Si5C (P-6m2), uniaxial [1-100] strain of -3%, laterally clamped | GGA-PBEsol | average DOS within approximately ±0.4 eV of the Fermi level 0.170 states/eV per atom | E_strained − E_unstrained 7.598 meV atom⁻¹ | uniaxial normal stress (compression negative) -5.141 GPa
TiTa2Mo (Immm) | SOGGA | average DOS within approximately ±0.4 eV of the Fermi level 1.168 states/eV per atom
AgIn2NiBiSb (C2) | GGA-PBEsol | average DOS within approximately ±0.4 eV of the Fermi level 0.458 states/eV per atom | max. Γ phonon freq. (computed cell) 163.2 1/cm | mixing energy relative to AgIn2NiBi2 and AgIn2NiSb2 in the F222 structure -1.354 meV atom⁻¹
VCu3Zn2 (P4/mmm) | SCAN | average DOS within approximately ±0.4 eV of the Fermi level 0.495 states/eV per atom
RhCd2Zn3 (P4/mmm) | vdW-DF-C09 | average DOS within approximately ±0.4 eV of the Fermi level 0.327 states/eV per atom
WTi5C6 (P-6m2), constrained to the WMo5C6 lattice | r²SCAN | average DOS within approximately ±0.4 eV of the Fermi level 0.398 states/eV per atom
NbAu (P4/mmm) | HISS | average DOS within approximately ±0.4 eV of the Fermi level 0.525 states/eV per atom
Pt4AgTi4Cu (Pmm2) | GGA-PBEsol | average DOS within approximately ±0.4 eV of the Fermi level 0.893 states/eV per atom | Hill shear modulus 72.52 GPa | isotropic Young's modulus in the Voigt–Reuss–Hill (VRH) scheme 193.2 GPa | max. Γ phonon freq. (computed cell) 280.1 1/cm | ν_VRH 0.332 | longitudinal sound velocity v_l (polycrystalline) 4.760 km/s
BaLaZn3In (P3m1) | r²SCAN | average DOS within approximately ±0.4 eV of the Fermi level 0.668 states/eV per atom | max. Γ phonon freq. (computed cell) 165.7 1/cm
Pt3Mg (Pm-3m) | optB86b-vdW | average DOS within approximately ±0.4 eV of the Fermi level 0.785 states/eV per atom
YGe2 (P2_1/m) | HSE (remark: doubtful) | average DOS within approximately ±0.4 eV of the Fermi level 0.302 states/eV per atom
CaNiPt2Al2 (Cmmm) | r²SCAN+rVV10 | average DOS within approximately ±0.4 eV of the Fermi level 0.329 states/eV per atom | mixing energy relative to CaNi3Al2 and CaPt3Al2 in the P6/mmm structure -44.67 meV atom⁻¹